DFT results

Si vacancy near the interface of nitrided SiO2 on the polar faces of 4H-SiC, 3.8 Å into the 4H-SiC from interface 2, the C face, (000-1), of 4H-SiC against nitrided SiO2, at a site bonded to 4 C
functional: TASK
remark: one site in one model; a metastable level in HSE06; the defect moves or rebonds away from this site; its rebonding leaves an atom further out short of a bond; the same calculation in HSE06 missed its lab check
transition level above valence band of 4H-SiC (+1/0): 1.96 eV